First-principles data

With LDA, we obtain for wurtzite-type GaN with strontium substituted on 4.17% and germanium on 4.17% of the cation sites (0 GPa, Ga44Sr2Ge2N48 quasirandom supercell, single configuration) (remark: the same calculation in r2SCAN+rVV10 missed its lab check) an optical permittivity perpendicular to c of 5.82 and an optical permittivity along c of 5.97.